First-principles data

| formula | case | theory | remark | log10 of the uptake rate on Ru(0001) over that on InGaZnO4 (150 °C) | log10 of the uptake rate on Ru(0001) over that on InGaZnO4 (250 °C) | log10 of the uptake rate on Ru(0001) over that on InGaZnO4 (350 °C) |
|---|---|---|---|---|---|---|
| clean Ru(0001) vs. amorphous InGaZnO₄ with 6.9 OH/nm² | initial uptake of tricarbonyl(trimethylenemethane)ruthenium after the inhibitor (dimethylamino)trimethylsilane (100 Pa; a full layer wherever it stays), precursor partial pressure 10 Pa | transition-state theory on optB88-vdW//r2SCAN+rVV10 (no better than guessing on published processes) | r2SCAN+rVV10 missed its lab check on sticking probabilities; first steps on ideal surfaces, not a film's selectivity; one patch of a glass that a learned potential made; the slab has a lower form; this approach missed its lab check on selectivity; uptake on InGaZnO4 is rough; uptake on Ru(0001) is rough | 23.2 | 18.6 | 15.5 |